Computed values

When an isolated sheet of AlGa2Sb3S9 is calculated with HSE06 (remark: doubtful), the CBM depth below vacuum is 4.76 eV.

We ran LDA on an isolated sheet of PbSn3O4 (uniaxial strain of +2.4% parallel to the shortest primitive vector) (remark: doubtful) and found that its CBM depth below vacuum is 2.52 eV.

We ran PBE+D3(BJ) on an isolated sheet of MgI2 (magnesium iodide) (in-plane uniaxial ε = +0.8%, ⊥ shortest lattice translation) and found that its CBM depth below vacuum is 2.72 eV.

When an isolated sheet of WMoSe4 (strained +3% along both in-plane axes) is calculated with PBE+SOC, the CBM depth below vacuum is 4.24 eV.